First-principles data

Compound  Symmetry  Case  Functional  Remark  Result
4H-SiC  -  interstitial Al (Al_i), 4H host, 1×10²⁰ defects per cm³ in charge state +3, scattering by free electrons and holes omitted  r²SCAN + T-matrix and Boltzmann transport  this method missed its lab check on dopants that give free carriers; the defect's scattering is probably a little low  mode-averaged phonon-defect scattering rate at 2 THz with only the interatomic force constants (IFCs) perturbed 0.053 ns⁻¹; mode-averaged phonon-defect scattering rate at 3 THz with only the interatomic force constants (IFCs) perturbed 0.29 ns⁻¹; mode-averaged phonon-defect scattering rate at 4 THz with only the interatomic force constants (IFCs) perturbed 1.0 ns⁻¹; mode-averaged phonon-defect scattering rate at 6 THz with only the interatomic force constants (IFCs) perturbed 7.7 ns⁻¹; mode-averaged phonon-defect scattering rate at 8 THz with only the interatomic force constants (IFCs) perturbed 84 ns⁻¹; mode-averaged phonon-defect scattering rate at 12 THz with only the interatomic force constants (IFCs) perturbed 200 ns⁻¹
zinc-blende BP  #216  interstitial Cr (Cr_i), charge q = 0, n_def = 1×10²⁰ cm⁻³  PBEsol (partly with r²SCAN force constants) + T-matrix and Boltzmann transport  the same calculation in r2SCAN missed its lab check; from a small supercell, whose images affect the defect strongly  mode-averaged phonon-defect scattering rate at 1.5 THz with only the interatomic force constants (IFCs) perturbed 0.029 ns⁻¹; mode-averaged phonon-defect scattering rate at 2 THz with only the interatomic force constants (IFCs) perturbed 0.095 ns⁻¹; mode-averaged phonon-defect scattering rate at 3 THz with only the interatomic force constants (IFCs) perturbed 0.56 ns⁻¹; mode-averaged phonon-defect scattering rate at 4 THz with only the interatomic force constants (IFCs) perturbed 2.4 ns⁻¹; mode-averaged phonon-defect scattering rate at 6 THz with only the interatomic force constants (IFCs) perturbed 84 ns⁻¹; mode-averaged phonon-defect scattering rate at 8 THz with only the interatomic force constants (IFCs) perturbed 160 ns⁻¹